Computed values

Formula, Theory, Remark, d_min(adatom–Ir) at the saddle point of the lowest-energy hopping path [Å], "Saddle-point height over the outermost atom of the clean surface, lowest-energy hopping path [Å]", Bader charge at the transition state of the lowest-barrier hop [e], "Adatom local spin magnetic moment, magnitude, by Hirshfeld analysis at the saddle of the minimum-barrier hop [μ_B]"
"Cu/Ir(111) (single adatom, 1.5% biaxial tensile strain)", r2SCAN+rVV10, the program warned about an electronic state, 2.42, 1.93, 0.29, 0.00